Simulation summary

We ran r²SCAN on Co2Ga5 (space group P63/mmc) and found that its calculated band gap is 0.00 eV.
When C4H6O3S2 (space group No. 14) is calculated with r²SCAN+rVV10, the distance to the next valence band is 0.00 eV.
We ran r²SCAN on Ga3V2Ti3 (space group No. 71) and found that its electrons per atom (filled shells, Ti 3d) is 2.9, its band centre from the Fermi level (filled shells, Ti 3d) is -1.51 eV, its electrons per atom (filled shells, V 3d) is 3.9, its band centre from the Fermi level (filled shells, V 3d) is -1.24 eV, its electrons per atom (filled shells, Ga 4s) is 1.2 and its band centre from the Fermi level (filled shells, Ga 4s) is -6.88 eV.
When LaBi3 (space group Pm-3m) is calculated with r²SCAN+rVV10, the volume is 30.8 Å³/atom.
When Sn4PtCo (space group No. 166) is calculated with r²SCAN, the elastic constant (C11) is 154 GPa, the elastic constant (C12) is 80.7 GPa, the elastic constant (C13) is 84.5 GPa, the elastic constant (C33) is 152 GPa, the elastic constant (C44) is 44.2 GPa and the elastic constant (C14) is 3.7 GPa.
We ran r²SCAN on GaNi9Fe2 (space group No. 123) and found that its interband ε2 (0.5 eV) is 92, its interband ε2 (0.75 eV) is 48, its interband ε2 (1 eV) is 37, its interband ε2 (1.25 eV) is 40, its interband ε2 (1.5 eV) is 41 and its interband ε2 (2 eV) is 29.
When La2Ga (space group Pnma) is calculated with r²SCAN, the states at the Fermi level is 0.62 per eV per atom.
When AlPtCoTi (space group No. 216) is calculated with r²SCAN, the site moments (Ti) is 0.15 μB, the site moments (Co) is 1.69 μB and the site moments (Pt) is 0.20 μB.
When the 193Ir Mössbauer spectrum of PaIrAl5 (space group P4/mmm) is calculated with r²SCAN, the isomer shift against Ir metal (Ir) is 0.73 mm/s.
We ran r²SCAN+rVV10 on Na2Mg(SO3)2·2H2O (space group No. 2) and found that its elastic constant (C11) is 114 GPa, its elastic constant (C12) is 29.7 GPa, its elastic constant (C13) is 18.3 GPa, its elastic constant (C22) is 58.1 GPa, its elastic constant (C23) is 28.0 GPa and its elastic constant (C33) is 68.5 GPa.
We ran r²SCAN on Al9Cu4Sc11 (space group No. 65) and found that its volume is 18.3 Å³/atom.
We ran r²SCAN+rVV10 on La3ZrO (space group Pm-3m) and found that its electrons per atom (filled shells, O 2p) is 4.7 and its band centre from the Fermi level (filled shells, O 2p) is -4.95 eV.
When BiCuOSe (space group P4/nmm) is calculated with r²SCAN, the mean electron effective mass is 0.29 m_e.
We ran r²SCAN on Pt2Te (space group P63/mmc) and found that its field gradient Vzz (Te) is -2.20 ×10²¹ V/m² and its field gradient's asymmetry (Te) is 0.00.
We ran r²SCAN on Co2CsSe2 (space group No. 139) and found that its mean Bader charge (Cs) is 0.77 e, its mean Bader charge (Co) is 0.56 e and its mean Bader charge (Se) is -0.94 e.
We ran r²SCAN on SnNi2Zr2 (space group No. 136) and found that its calculated band gap with spin-orbit coupling is 0.00 eV.